First-principles data

gaseous Rh(cod) (name: (1,5-cyclooctadiene)rhodium) was studied in binary-encounter-Bethe (BEB) theory on G0W0 levels//ωB97X-D3(BJ) (remark: not checked against measurements), where its 8 eV total electron ionisation (EI) cross-section equals 0.586 Å², its 10 eV total electron ionisation (EI) cross-section equals 2.18 Å², its 12 eV total electron ionisation (EI) cross-section equals 4.20 Å², its 15 eV total electron ionisation (EI) cross-section equals 8.10 Å², its 20 eV total electron ionisation (EI) cross-section equals 14.7 Å² and its 30 eV total electron ionisation (EI) cross-section equals 23.7 Å². gaseous LaH (name: lanthanum monohydride) was studied in binary-encounter-Bethe (BEB) theory on G0W0 levels//ωB97X-D3(BJ) (remark: not checked against measurements; spin-contaminated), where its 8 eV total electron ionisation (EI) cross-section equals 2.38 Å², its 10 eV total electron ionisation (EI) cross-section equals 4.06 Å², its 12 eV total electron ionisation (EI) cross-section equals 5.59 Å², its 15 eV total electron ionisation (EI) cross-section equals 7.17 Å², its 20 eV total electron ionisation (EI) cross-section equals 8.59 Å² and its 30 eV total electron ionisation (EI) cross-section equals 9.53 Å². gaseous ZrCl(NMe2) (name: chloro(dimethylamido)zirconium) was studied in binary-encounter-Bethe (BEB) theory on G0W0 levels//ωB97X-D3(BJ) (remark: not checked against measurements; a ground state's spin is unsure), where its 8 eV total electron ionisation (EI) cross-section equals 0.568 Å², its 10 eV total electron ionisation (EI) cross-section equals 1.48 Å², its 12 eV total electron ionisation (EI) cross-section equals 2.64 Å², its 15 eV total electron ionisation (EI) cross-section equals 5.06 Å², its 20 eV total electron ionisation (EI) cross-section equals 8.99 Å² and its 30 eV total electron ionisation (EI) cross-section equals 14.0 Å². gaseous MgCp2(NH3) (name: amminebis(cyclopentadienyl)magnesium) was studied in binary-encounter-Bethe (BEB) theory on Hartree-Fock orbitals with an ωB97M-V threshold (remark: not checked against measurements), where its 8 eV total electron ionisation (EI) cross-section equals 0.200 Å², its 10 eV total electron ionisation (EI) cross-section equals 1.96 Å², its 12 eV total electron ionisation (EI) cross-section equals 3.79 Å², its 15 eV total electron ionisation (EI) cross-section equals 6.56 Å², its 20 eV total electron ionisation (EI) cross-section equals 12.2 Å² and its 30 eV total electron ionisation (EI) cross-section equals 20.5 Å². gaseous IrMe(CO) (name: carbonyl(methyl)iridium) was studied in binary-encounter-Bethe (BEB) theory on G0W0 levels//ωB97X-D3(BJ) (remark: not checked against measurements), where its 8 eV total electron ionisation (EI) cross-section equals 0.0331 Å², its 10 eV total electron ionisation (EI) cross-section equals 0.825 Å², its 12 eV total electron ionisation (EI) cross-section equals 1.94 Å², its 15 eV total electron ionisation (EI) cross-section equals 3.65 Å², its 20 eV total electron ionisation (EI) cross-section equals 6.70 Å² and its 30 eV total electron ionisation (EI) cross-section equals 10.7 Å². Within binary-encounter-Bethe (BEB) theory on Hartree-Fock orbitals with an ωB97M-V threshold, gaseous Co(CO)2(NO)(NMe3) (name: dicarbonyl(nitrosyl)(trimethylamine)cobalt) (remark: not checked against measurements; its ionization threshold is unsure; spin-contaminated) is found to have a 8 eV total electron ionisation (EI) cross-section of 0.223 Å², a 10 eV total electron ionisation (EI) cross-section of 0.747 Å², a 12 eV total electron ionisation (EI) cross-section of 1.22 Å², a 15 eV total electron ionisation (EI) cross-section of 2.14 Å², a 20 eV total electron ionisation (EI) cross-section of 5.11 Å² and a 30 eV total electron ionisation (EI) cross-section of 11.3 Å². gaseous HfCl (name: hafnium monochloride) was studied in binary-encounter-Bethe (BEB) theory on G0W0 levels//ωB97X-D3(BJ) (remark: not checked against measurements), where its 8 eV total electron ionisation (EI) cross-section equals 0.475 Å², its 10 eV total electron ionisation (EI) cross-section equals 1.67 Å², its 12 eV total electron ionisation (EI) cross-section equals 2.66 Å², its 15 eV total electron ionisation (EI) cross-section equals 4.44 Å², its 20 eV total electron ionisation (EI) cross-section equals 6.70 Å² and its 30 eV total electron ionisation (EI) cross-section equals 8.95 Å². Within binary-encounter-Bethe (BEB) theory on G0W0 levels//ωB97X-D3(BJ), gaseous V(NMe2)4 (name: tetrakis(dimethylamido)vanadium) (remark: not checked against measurements) is found to have a 8 eV total electron ionisation (EI) cross-section of 0.155 Å², a 10 eV total electron ionisation (EI) cross-section of 1.51 Å², a 12 eV total electron ionisation (EI) cross-section of 3.24 Å², a 15 eV total electron ionisation (EI) cross-section of 7.11 Å², a 20 eV total electron ionisation (EI) cross-section of 16.0 Å² and a 30 eV total electron ionisation (EI) cross-section of 28.5 Å². Within binary-encounter-Bethe (BEB) theory on G0W0 levels//ωB97X-D3(BJ), gaseous TaH3 (name: tantalum trihydride) (remark: not checked against measurements) is found to have a 8 eV total electron ionisation (EI) cross-section of 0.0305 Å², a 10 eV total electron ionisation (EI) cross-section of 0.433 Å², a 12 eV total electron ionisation (EI) cross-section of 1.10 Å², a 15 eV total electron ionisation (EI) cross-section of 2.62 Å², a 20 eV total electron ionisation (EI) cross-section of 4.61 Å² and a 30 eV total electron ionisation (EI) cross-section of 6.65 Å². gaseous Si(NH2)(OMe)2 (name: amidodimethoxosilicon) was studied in binary-encounter-Bethe (BEB) theory on G0W0 levels//ωB97X-D3(BJ) (remark: not checked against measurements), where its 8 eV total electron ionisation (EI) cross-section equals 0.0143 Å², its 10 eV total electron ionisation (EI) cross-section equals 0.256 Å², its 12 eV total electron ionisation (EI) cross-section equals 0.755 Å², its 15 eV total electron ionisation (EI) cross-section equals 2.14 Å², its 20 eV total electron ionisation (EI) cross-section equals 5.28 Å² and its 30 eV total electron ionisation (EI) cross-section equals 10.1 Å². Within binary-encounter-Bethe (BEB) theory on Hartree-Fock orbitals with an ωB97M-V threshold, gaseous Ru(MeCp)2 (name: bis(methylcyclopentadienyl)ruthenium) (remark: not checked against measurements) is found to have a 8 eV total electron ionisation (EI) cross-section of 0.321 Å², a 10 eV total electron ionisation (EI) cross-section of 1.68 Å² and a 12 eV total electron ionisation (EI) cross-section of 3.70 Å². Within binary-encounter-Bethe (BEB) theory on G0W0 levels//ωB97X-D3(BJ), gaseous NbO(OH) (name: hydroxooxoniobium) (remark: not checked against measurements) is found to have a 8 eV total electron ionisation (EI) cross-section of 0.101 Å², a 10 eV total electron ionisation (EI) cross-section of 0.599 Å², a 12 eV total electron ionisation (EI) cross-section of 1.07 Å², a 15 eV total electron ionisation (EI) cross-section of 2.39 Å², a 20 eV total electron ionisation (EI) cross-section of 4.35 Å² and a 30 eV total electron ionisation (EI) cross-section of 6.78 Å².